Relaxed structures from a DFT study of the aqueous cleavage of the Si-Si bond of SiF3-SiH3 (a cluster model of silicon) by HF2⁻ with NH4⁺; 3 further explicit waters, its parts already together

They can include metastable forms and fragments. Learned potentials proposed many of the starting structures.

The reactants' complex (5 F, 14 H, 1 N, 3 O and 2 Si atoms, singlet), relaxed in B3LYP-D4 in a continuum of water:
25
pbc="F F F"
F 0.91 -1.673 0.348
Si -0.468 -2.439 0.036
F -0.61 -3.449 1.292
F -0.101 -3.484 -1.139
Si -2.434 -1.259 -0.319
F -1.069 -0.725 2.274
F 0.232 1.2 2.306
N 2.444 0.808 0.82
O -0.153 -0.863 -2.214
O -0.708 2.683 0.303
O 0.971 1.542 -1.487
H -2.998 -1.699 -1.619
H -3.403 -1.599 0.751
H -2.17 0.194 -0.341
H -0.488 0.132 2.295
H 3.229 1.414 1.08
H 2.093 1.064 -0.129
H 1.647 0.932 1.494
H 2.754 -0.169 0.823
H 0.517 -1.355 -2.711
H 0.273 0.001 -2
H -0.411 2.161 1.091
H -1.618 2.391 0.141
H 1.246 2.165 -2.176
H 0.314 2.028 -0.92

The products' complex (5 F, 14 H, 1 N, 3 O and 2 Si atoms, singlet), relaxed in B3LYP-D4 in a continuum of water:
25
pbc="F F F"
F 0.757 1.319 2.509
Si 0.803 1.889 0.925
F 1.944 3.069 1.282
F -0.488 2.935 1.24
Si -0.199 -2.824 0.538
F 2.041 0.75 0.555
F 0.762 2.302 -0.718
N 1.843 -0.098 -2.075
O -0.431 0.53 0.522
O -1.031 0.095 -2.054
O -2.521 0.209 2.099
H -0.183 -4.309 0.56
H 0.888 -2.344 -0.347
H 0.008 -2.318 1.915
H 2.211 -1.04 -2.249
H 0.812 -0.089 -2.21
H 2.044 0.191 -1.096
H 2.281 0.562 -2.726
H -2.717 1.01 2.612
H -1.51 -2.365 0.021
H -1.224 0.434 1.126
H -1.438 0.808 -2.572
H -0.732 0.441 -0.421
H -1.588 -0.685 -2.203
H -2.334 -0.471 2.767

An intermediate (5 F, 14 H, 1 N, 3 O and 2 Si atoms, singlet), relaxed in B3LYP-D4 in a continuum of water:
25
pbc="F F F"
F 3.044 -0.022 -0.951
Si 1.527 -0.778 -1.068
F 0.811 0.668 -1.381
F 1.561 -1.106 0.554
Si 2.218 -2.289 -2.722
F -0.05 -1.529 -1.135
F -2.43 1.825 -0.85
N -0.161 2.646 0.541
O -2.405 -0.493 -0.331
O -2.285 -0.503 2.337
O 0.259 0.539 2.401
H 1.382 -2.105 -3.94
H 2.012 -3.685 -2.248
H 3.643 -2.139 -3.114
H -2.422 0.784 -0.633
H 0.003 1.926 1.28
H 0.625 2.63 -0.118
H -0.235 3.576 0.967
H -1.036 2.419 0.024
H -1.365 -0.171 2.473
H -2.387 -0.559 0.667
H -2.303 -1.382 2.743
H 0.719 0.709 3.238
H 0.828 -0.081 1.905
H -1.553 -0.881 -0.638

An intermediate (5 F, 14 H, 1 N, 3 O and 2 Si atoms, singlet), relaxed in B3LYP-D4 in a continuum of water:
25
pbc="F F F"
F -1.871 -1.176 -0.153
Si -0.794 -0.621 1.106
F -2.119 -0.244 2.116
F -0.972 0.983 0.394
Si -0.598 -2.797 2.06
F 0.548 -0.878 0.018
F 0.317 0.086 2.247
N -1.601 0.245 -2.494
O 2.375 1.646 1.509
O 1.293 0.415 -2.171
O 0.98 2.337 -0.49
H -0.318 -2.791 3.533
H 0.482 -3.665 1.485
H -1.844 -3.621 1.928
H -2.025 1.173 -2.39
H -2.003 -0.22 -3.316
H -0.575 0.348 -2.613
H -1.781 -0.318 -1.634
H 1.643 2.154 0.291
H 1.678 1.059 1.89
H 2.53 2.338 2.171
H 1.175 -0.229 -1.434
H 2.094 0.156 -2.652
H 1.255 1.717 -1.249
H 0.131 1.904 -0.154

An intermediate (5 F, 14 H, 1 N, 3 O and 2 Si atoms, singlet), relaxed in B3LYP-D4 in a continuum of water:
25
pbc="F F F"
F 0.491 -1.384 2.514
Si 1.692 -1.939 1.563
F 1.272 -3.511 1.901
F 3.18 -2.164 2.168
Si -3.068 0.178 -1.109
F 1.41 -2.186 -0.029
F 2.115 -0.327 1.193
N 1.822 -0.113 -2.069
O -1.505 0.707 2.193
O 0.468 1.731 0.961
O -0.232 1.718 -1.474
H -3.414 0.038 0.381
H -3.243 -1.296 -1.455
H -4.446 0.654 -1.551
H 2.733 0.329 -1.901
H 1.693 -0.885 -1.398
H 1.799 -0.482 -3.026
H 1.059 0.592 -1.938
H -1.16 1.265 -1.458
H -2.185 0.475 1.526
H -1.121 -0.145 2.467
H -0.361 1.362 1.47
H 0.196 1.791 -0.041
H 1.153 1.018 1.031
H -0.349 2.573 -1.92
